Task: estimate the r2SCAN+rVV10 result for hexagonal InB2N3 (space group P6_3/m) (at 2 GPa).
Answer: lattice constant a 4.870 Å, lattice constant c 6.152 Å, density 4.690 g/cm³, mean distance to the nearest neighbour 1.557 Å, shortest distance from N to its first shell of neighbours 1.462 Å and longest distance from N to its first shell of neighbours 1.466 Å

Task: estimate the MS1 result for tetragonal Ti3Cr2C2N3 (space group I4mm) (on the lattice of Zr3Cr2C2N3).
Answer: density of states within about 0.2 eV of the Fermi level 0.170 states/eV per atom, spin polarisation near the Fermi level -16.84 % and largest spin moment on one atom 2.897 μB